r²SCAN gives monoclinic ordered In₀.₆Al₀.₂Ga₀.₂N [No. 8] (remark: doubtful: it includes the strain energy of another functional's geometry) a mixing enthalpy with respect to Cm In₃Ga₂N₅ and Cm In₃Al₂N₅ of 0.810 meV per atom.